{"formula": "neutral complex [Ti(C7H4O3)(OH)2(H2O)2] in water", "case": "distorted octahedral, singlet, ligand bound by 1 carboxyl O and 1 phenolic O; ligand, in any protonation state: salicylate", "xc": "B3LYP-D4/C-PCM with no outer waters", "bond length from Ti to the ligand's phenolic O [Å]": 1.910, "bond length from Ti to the ligand's carboxyl O [Å]": 1.926, "shortest bond length from Ti to hydroxide [Å]": 1.823, "longest bond length from Ti to hydroxide [Å]": 1.837, "shortest bond length from Ti to water [Å]": 2.161, "longest bond length from Ti to water [Å]": 2.297}